Calculated properties

Calculations on a neutral O vacancy in ScAlB2O6 in C2/c with r²SCAN yield a M_tot(with vacancy) − M_tot(pristine) of 0.00 μ_B.

With r²SCAN, we obtain for a neutral C vacancy in Hf2TiNb4C5 in P-1 a M_tot(with vacancy) − M_tot(pristine) of 0.00 μ_B.

Calculations on a neutral Cu vacancy in Ca2Y2CuAu3Si4 in P-3m1 with r²SCAN yield a M_tot(with vacancy) − M_tot(pristine) of 0.00 μ_B.

Calculations on a neutral Ni vacancy in half-Heusler ScNiSb in F-43m with r²SCAN yield a M_tot(with vacancy) − M_tot(pristine) of 0.00 μ_B.

Calculations on a neutral Cu vacancy in AgCu2SbTe4 in I-42m with r2SCAN+rVV10 yield a M_tot(with vacancy) − M_tot(pristine) of 0.00 μ_B.

With r2SCAN+rVV10, we obtain for a neutral Te vacancy in KSrCaYTe4 in Imma a M_tot(with vacancy) − M_tot(pristine) of 0.00 μ_B.

With r2SCAN+rVV10, we obtain for a neutral Cd vacancy in HgCd2TeSe2 in Cc a M_tot(with vacancy) − M_tot(pristine) of 0.00 μ_B.

With r2SCAN+rVV10, we obtain for a neutral Te vacancy in Y5GaTe5 in C2/m a M_tot(with vacancy) − M_tot(pristine) of 0.00 μ_B.

With r²SCAN, we obtain for a neutral N vacancy in HfZr4N4 in I4/m a M_tot(with vacancy) − M_tot(pristine) of 0.00 μ_B.

With r2SCAN+rVV10, we obtain for a neutral In vacancy in chalcopyrite silver indium telluride a M_tot(with vacancy) − M_tot(pristine) of 0.00 μ_B.

With r²SCAN, we obtain for a neutral N vacancy in MnU4N8 in I4/mmm a M_tot(with vacancy) − M_tot(pristine) of 3.44 μ_B.

With r2SCAN+rVV10, we obtain for a neutral Cd vacancy in Hg2Cd6ZnTe3Se6 in Imm2 a M_tot(with vacancy) − M_tot(pristine) of 0.00 μ_B.

Calculations on a neutral O vacancy in Ag7Nb8O24 in R3 with r²SCAN yield a M_tot(with vacancy) − M_tot(pristine) of 0.00 μ_B.

Calculations on a neutral N vacancy in Al35NbN36 in P3m1 with r²SCAN yield a M_tot(with vacancy) − M_tot(pristine) of -1 μ_B.

With r²SCAN, we obtain for a neutral O vacancy in Sc6TeO12 in R-3 a M_tot(with vacancy) − M_tot(pristine) of 0.00 μ_B.

With r²SCAN, we obtain for a neutral Ba vacancy in BaIrTe3 in Pnma a M_tot(with vacancy) − M_tot(pristine) of 0.00 μ_B.

With r2SCAN+rVV10, we obtain for a neutral Br vacancy in Ba4AsTe2Br in I4/mmm a M_tot(with vacancy) − M_tot(pristine) of 1 μ_B.

With r2SCAN+U+rVV10, we obtain for a neutral O vacancy in CoSc2HfO6 in Ibca a M_tot(with vacancy) − M_tot(pristine) of 0.00 μ_B.

Calculations on a neutral N vacancy in Sc2Ti6WN9 in P1 with r²SCAN yield a M_tot(with vacancy) − M_tot(pristine) of 0.00 μ_B.

Calculations on a neutral Al vacancy in Hf2AlN MAX phase with r²SCAN yield a M_tot(with vacancy) − M_tot(pristine) of 0.00 μ_B.

Calculations on a neutral Ni vacancy in Tc23Ni6Pd15 in Pm with r²SCAN yield a M_tot(with vacancy) − M_tot(pristine) of 0.00 μ_B.

Calculations on a neutral Co vacancy in MnCoRhSb in P4/nmm with r²SCAN yield a M_tot(with vacancy) − M_tot(pristine) of -2.97 μ_B.

Calculations on a neutral Mg vacancy in Mg2RhCuSb2 in P-4m2 with r²SCAN yield a M_tot(with vacancy) − M_tot(pristine) of 0.00 μ_B.

With r²SCAN, we obtain for a neutral W vacancy in W2NiPt3 in Pmmm a M_tot(with vacancy) − M_tot(pristine) of 0.00 μ_B.